When Pb5Zr3Ti2O15 (R3m) is calculated with r2SCAN, the E(VB) − E(VB−1) is 0.31 eV.

We ran r2SCAN on Zr6AuAl (P4/mmm) and found that its real part of the dielectric function at 633 nm is -8.1 and its imaginary part of the dielectric function at 633 nm is 21.

When CsMoO₃(IO₃) (Pna2₁) is calculated with r2SCAN, the abs(CQ) for Mo is 5.04 MHz, the highest-frequency Mo NQR line is 1.48 MHz, the main component Vzz of the EFG tensor at I is -53.9 ×10²¹ V/m², the EFG asymmetry parameter η at the I site is 0.00, the abs(CQ) for I is 896 MHz and the highest-frequency I NQR line is 269 MHz.

When Sr2ZnAs2 (P-6m2) is calculated with r2SCAN+rVV10, the D(EF) is 0.11 per eV per atom.